Computed values

Q: What does DD-PBE0 on HSE06 geometries give for a Rh interstitial defect (Rhᵢ) in 4H-SiC (4H polytype, charge +1, spin 1, about C3v symmetry, nucleus: Si with 4 C at 1.86 to 1.95 Å and 1 Rh at 2.57 Å, 2.57 Å from the atom with the most spin, mean of 3 alike) (remark: the ground state is unsure; the isotropic part lacks core polarization)?
A: The Si-29 contact hyperfine constant is -12.3 MHz and the A_dip(²⁹Si) (A∥ = A_iso + 2A_dip) is 0.79 MHz.